First-principles data

[r2SCAN] (01-12) Fe5Ge surface in P-3m1: WF = 4.67 eV
[r2SCAN] L12 Al3Sc in Pm-3m: mean atomic volume = 17.1 Å³/atom
[r2SCAN] (010) YScO4 surface in Cm: surface formation energy = 1.37 J/m^2
[PBEsol] MnCrB3 in Cmcm: shear elastic modulus = 203 GPa, modulus of elasticity = 499 GPa
[r2SCAN] Heusler VFe2Si: site magnetic moment (max.) = 1.45 Bohr magnetons, Js = 0.00 T, magnitude of the spin polarization at the Fermi level = 0.00 %
[a photovoltaic cell's simulation (drift-diffusion, with HSE06's gap and AMSET on r2SCAN's bands)] SrZrSe3 in Pnma: photovoltaic efficiency η in sunlight = 0.123 %, fill factor (FF) under sunlight = 27 %, Isc per watt of incident sunlight = 268 mA/W, Voc under sunlight = 0.02 V
[r2SCAN+rVV10] (001) α-SnO surface: IP = 4.43 eV; vs measured: SnO (P4/nmm): ionisation energy = 4.65 eV (film, p-type, measured in air, photoelectron spectroscopy in air)
[r2SCAN] (10-12) Sn3Ti5 surface in P6_3/mcm: surface formation energy = 1.48 J/m^2
[DD-RSH-CAM with spin-orbit coupling] CdK4As2 in R-3m: theoretical energy gap = 1.87 eV
[r2SCAN+rVV10] Ga2SiTe in I-42d, (110) surface: IP = 4.97 eV
[r2SCAN] RuPrGe in P4/nmm: mean atomic volume = 21.5 Å³/atom
[revTPSS] Fe5B2 in Cmmm: heat of formation = -0.24 eV/atom
[HSE06] Sr2OTe in P4/nmm: magnetic moment = 0.00 Bohr magnetons per atom
[HSE06] ZrHfSeS5 in Pm: theoretical energy gap = 1.81 eV
[HSE06] ilmenite-type MnZnO3: mean atomic volume = 9.8 Å³/atom
[r2SCAN] zinc-blende InSb in F-43m, (331) surface: surface formation energy = 0.58 J/m^2
[AFQMC on cohesion (against r2SCAN)] K2Te in Fm-3m: auxiliary-field quantum Monte Carlo correction to the cohesive energy = 0.00 eV/atom
[r2SCAN] Al5Si in Cmmm: compression modulus = 92 GPa
[r2SCAN] Sr2BaBr6 in P-31m: mass density = 3.62 g/cc, energy above the convex hull of competing phases = 49 meV atom⁻¹, cohesive energy of the solid = 3.93 eV/atom
[r2SCAN] Ni3Sc2Si4 in Cmce: mean atomic volume = 13.4 Å³/atom
[PBEsol] La3RuIn in P63/mmc: mass density = 7.35 g/cc, energy above the convex hull of competing phases = -18 meV atom⁻¹, density of states at the Fermi energy = 0.57 per eV per atom
[r2SCAN+U] CaV2O(PO4)2 in Pnma: mass density = 3.44 g/cc, energy above the convex hull of competing phases = -19 meV atom⁻¹
[r2SCAN] (100) GaScO3 surface in C2/m: IP = 6.74 eV
[r2SCAN+U] MgFeO4B warwickite: compression modulus = 156 GPa